DFT results

- SiH2(NEt2)2 adsorbed on β-Si3N4(0001) with 6.0 OH and 6.0 NH per nm², molecular adsorbate, areal density 0.67 nm⁻²: RPBE-D3//r2SCAN+rVV10 (remark: not checked against measurements; the surface is metastable, as it has a lower form) energy of adsorption, negative when adsorption is favorable -0.82 eV
- HF adsorbed on bare Re(0001), coverage 0.95 per nm², intact: r2SCAN+rVV10 (remark: this method missed its lab check) energy of adsorption, negative when adsorption is favorable -0.33 eV
- HCOOH adsorbed on bare Rh(111), coverage 1.01 per nm², intact: r2SCAN+rVV10 (remark: this method missed its lab check; at best metastable, as a reacted form is lower in r2SCAN+rVV10) energy of adsorption, negative when adsorption is favorable -0.92 eV
- B(OMe)3 adsorbed on α-cristobalite SiO2(101) with 4.9 single silanols per nm², molecular adsorbate, areal density 0.61 nm⁻²: rev-vdW-DF2//r2SCAN+rVV10 (remark: the same calculation in r2SCAN+rVV10 missed its lab check) energy of adsorption, negative when adsorption is favorable -0.82 eV
- Zn(C2H5)2(ads) on Zn-precovered Ir(111) with an Zn areal density of 15.5 × 10^14 cm⁻², slab cell with a surface area of 1.03 nm²: RPBE//rev-vdW-DF2 (remark: the same calculation in rev-vdW-DF2 missed its lab check on clean surfaces) E_ad (negative = bound) 0.49 eV
- adsorbed SiF2 on Si-terminated C54-TiSi2(111): RPBE//rev-vdW-DF2 (remark: the same calculation in rev-vdW-DF2 missed its lab check) E_ad (negative = bound) -1.22 eV, ΔE_f (vs. HF(g), SiH4(g), H2(g)) -2.10 eV
- AlMe3 adsorbed on fluorinated bixbyite Y2O3(111), with 9.3 F per nm², molecular adsorbate, areal density 0.52 nm⁻²: rev-vdW-DF2//r2SCAN+rVV10 (remark: not checked against measurements; one of several forms of this termination; counts from the monomer, though the vapour can be largely dimers) energy of adsorption, negative when adsorption is favorable -1.80 eV
- butanal adsorbed on hydroxylated monoclinic ZrO2(-111), with 4.5 bridging OH per nm², coverage 0.75 per nm², intact: ωB97M-V//r2SCAN+rVV10 (remark: not checked against measurements; a bond of the surface opens) energy of adsorption, negative when adsorption is favorable -1.40 eV
- adsorbed F atom on γ-TiAl(110) with Al termination: r2SCAN+rVV10//rev-vdW-DF2 (remark: the same calculation in rev-vdW-DF2 missed its lab check; the slab's lower magnetic state isn't used) E_ad (negative = bound) -5.18 eV, E_form using HF gas and H2 gas as references -1.51 eV
- HfCp2Cl2 adsorbed on TiN(111), with a full layer of NH in the places of the next N, coverage 1.08 per nm², intact: r2SCAN+rVV10 (remark: not checked against measurements; an idealized termination) energy of adsorption, negative when adsorption is favorable -0.85 eV
- GaCl3 adsorbed on bare Ge(100), with buckled dimers (p(2×2)), coverage 0.78 per nm², intact: rev-vdW-DF2//r2SCAN+rVV10 (remark: the same calculation in r2SCAN+rVV10 missed its lab check; counts from the monomer, though the vapour can be largely dimers) energy of adsorption, negative when adsorption is favorable -1.99 eV
- MeOH adsorbed on Si(100)-(2×1), with one H on each dimer atom, coverage 0.85 per nm², intact: ωB97M-V//r2SCAN+rVV10 (remark: not checked against measurements) energy of adsorption, negative when adsorption is favorable -0.34 eV